When an O atom (bonded to 2 In and 1 Ga; 2.42 Å from the defect) at an O vacancy (charge +2; the missing O was bonded to 2 In and 2 Zn; nearest metals Zn at 1.9 Å, Zn at 2.3 Å, In at 2.3 Å, In at 3.0 Å and Zn at 3.3 Å) in a-InGaZnO₄ at a low density of 4.75 g/cm³ is calculated with LAK on r2SCAN geometries (remark: such values missed their lab check; a learned potential made the glass; the structure isn't a minimum in HSE06; includes a lasting rearrangement of the glass), the C_Q(¹⁷O) is 4.62 MHz.